Calculated properties

r²SCAN+rVV10 gives a single Bi adatom on monolayer WS2 (remark: this method missed its lab check on metal adatoms) an adsorption energy relative to the free atom (negative = bound) of -0.276 eV. LC-ωPBE-D3(BJ)/SMD//B3LYP-D4 gives the wet chemical oxidation of the Al-N bond in AlN (cluster model Al(OH)2(H2O)-NH2) by aqueous Br2 (3 further explicit waters, etchant at 1 mol/L, multistep oxidation) (remark: this method missed its lab check; no saddle was found, so a constrained structure stands in for it; includes the metal's uptake of water; the metal may hold too few waters) a Gibbs free energy of TS2 (Br–Br bond cleavage) relative to the separated reactants at 25 °C of 36.7 kJ mol⁻¹. HSE06 predicts that Ru on Al's site in alpha-Al2O3 [R-3c] (charge +1, spin 1, about C1 symmetry, nucleus: O with 3 Al at 1.85 to 2.00 Å and 1 Ru at 1.96 Å, 1.96 Å from the atom with the most spin) has a smallest-magnitude principal value of the ¹⁷O hyperfine tensor of 2.12 MHz, an intermediate-magnitude principal value of the ¹⁷O hyperfine tensor of 3.32 MHz, a ¹⁷O principal hyperfine coupling constant (largest in magnitude) of -16.4 MHz and a core correction A1c to the ¹⁷O Fermi-contact hyperfine coupling of 3.84 MHz. r²SCAN + one-dimensional multiphonon theory with HSE06 coupling predicts that a Tc-on-Ge substitution in argutite (GeO2) (net spin 1 μB at charge +2 and 2 μB at charge +1) (remark: such values missed their lab check badly, and real capture can be far faster) has a direct nonradiative multiphonon hole capture cross section at T = 300 K, initial charge state +1 of 7.1e-21 cm². RPBE//rev-vdW-DF2 gives the reaction SiH2I2* → SiH2I* + I* on Si-terminated CoSi2(111) precovered with 2.7 Me-amd per nm² (1.49 nm² cell, Me-amd: N,N'-dimethylacetamidinate) (remark: the layer has a lower arrangement that the search missed; the barrier may be too low, as DFT didn't follow the whole path) a transition-state energy referenced to the vapor-phase reactant of 1.37 eV. HSE06 on r²SCAN+rVV10 geometries predicts that polar orthorhombic ZrO2 (space group Pca2_1) with 6.25% of the cations replaced by Y and 6.25% by Nb ((001) film at +2% biaxial strain, one quasi-random Zr28Y2Nb2O64 cell, lowest unconstrained path found for polarization reversal in 32 formula units) has a calculated electronic band gap (at the transition state) of 4.81 eV. transition-state theory on HSE06-D3(BJ)//r²SCAN+rVV10 predicts that the etch step (*Si)(*SiF)SiF2 + F2(g) → (*Si)SiF3 + *SiF2 (F2 breaking the Si-Si chain bond; once the site has reacted with 1 F2) on F-Si(110) surface with each top Si atom singly terminated (1.25 nm² cell) (remark: r2SCAN+rVV10 missed its lab check on barriers; a lower path may exist; for an etchant aimed at that atom, though a free one may go elsewhere) has a log10(r/s⁻¹) for barrier crossing per vacant site from the gas at 1 Torr and 25 °C of 0.5, a log10(r/s⁻¹) for barrier crossing per vacant site from the gas at 1 Torr and 250 °C of 1.7 and a log10(r/s⁻¹) for barrier crossing per vacant site from the gas at 1 Torr and 600 °C of 2.6. r²SCAN+rVV10 predicts that one In atom on defect-free freestanding single-layer InSe (at the transition state for passing through) has a distance from the sheet's mid-plane of 1.54 Å, a Bader charge on the In atom of 0.43 e and a local magnetic moment on the In atom from Hirshfeld partitioning of 0.09 μB. PBEsol gives substitutional Ti on the Sc site at the Al3Sc(111)/Ru(0001) coincidence interface (one solute atom per 0.87 nm², matched at 3:13 surface cells, rotated by 16.1°, Ru strained by 2.7% and 2.7%) (remark: the same calculation in r2SCAN missed its lab check; an idealized interface, with no sites tried inside the Ru; the conductor would break within itself first) a free-surface minus interface segregation energy per solute atom (Rice-Wang, negative = embrittling), with the solute on the Al3Sc fracture surface of 0.10 eV. RPBE gives LiF [Fm-3m, #225] (in tension along [110], other stresses relaxed) (remark: not checked against measurements; in r2SCAN an instability sets in before the peak) a critical engineering strain εc at peak tensile stress of 22.5 %. r2SCAN gives N on O's site next to a vacancy of La in rhombohedral LaAlO3 [R-3c] (in its lowest form at each charge) (remark: rough, as the host's stress is far from linear; the supercell may bias an open shell's anisotropy; not checked against measurements) a dΔE_f/dε for (001) in-plane biaxial strain (positive in tension), q = +1, εF = 0 at the VBM of -36 meV/%, a minimum ∂E_form/∂ε over orientations, uniaxial tension along [100] with lateral relaxation, charge state +1, Fermi level at Ev of -86 meV/% and an upper limit over orientations of the formation energy vs. tensile strain slope, uniaxial stress along [100], charge +1, Fermi energy at the valence band edge of 33 meV/%. r²SCAN+rVV10//rev-vdW-DF2 gives *Al(CH3)Cl2 → *AlCl2 + *CH3 on the Al-terminated (100) facet of NiAl (remark: the same calculation in rev-vdW-DF2 missed its lab check) a reaction barrier measured from the adsorbed reactant of 0.64 eV and a transition-state energy referenced to the vapor-phase reactant of -2.11 eV. r²SCAN on HSE06 geometries gives the Ca-F pair (Ca_Ga–F_O) in β-Ga2O3 [C2/m, #12] (charge +1, spin 1/2, on the O site with 3 Ga at a mean 1.91 Å and the Ga site with 6 O at a mean 2.00 Å, about C1 symmetry, nucleus: Ca with 5 O at 2.13 to 2.31 Å and 1 F at 2.24 Å, part of the defect, 2.31 Å from the atom with the most spin) (remark: the isotropic part lacks core polarization) an A_iso(⁴³Ca) of 2.75 MHz and an anisotropic ⁴³Ca hyperfine constant b (A∥ = a + 2b) of -0.36 MHz. CCSD(T)//ωB97X-D3(BJ) predicts that the gas-phase ligand exchange TaH2(CH3O)3 + AlH3 → TaH3(CH3O)2 + AlH2(CH3O) (remark: not checked against measurements; the saddle lies below the separated products; its basis overbinds saddles with such heavy atoms, so the barrier is probably too low) has an enthalpy barrier at 298 K with respect to the free reactants on the singlet potential energy surface of -117.5 kJ mol⁻¹. HSE06 gives a F-on-O substitution in zircon-type ZrSiO4 (charge 0, spin 1/2, about Cs symmetry, nucleus: Zr with 7 O at 2.12 to 2.34 Å, with the most spin) (remark: hardly checked against measurements for such a metal; this charge is never the stable one; much of the isotropic part may be the PAW potential's error; the isotropic part is numerically unsure by about 3 MHz; the orbital term is left out, and may be large; the isotropic part lacks core polarization) an isotropic hyperfine parameter a for zirconium-91 of 119 MHz. HSE06+D3(BJ) gives the H-decorated V_O near the interface between amorphous HfO2 and monolayer WS2 (1.1 Å into the amorphous HfO2 from interface 1) (remark: one site in one model; shallow levels aren't counted; the passivant doesn't stay bonded at the defect; includes a wider rearrangement of the stack) a q_stable at EF = EV(monolayer WS2) of 3 e and a lowest-energy charge state when the Fermi level is at the conduction band edge of the WS2 monolayer of 1 e.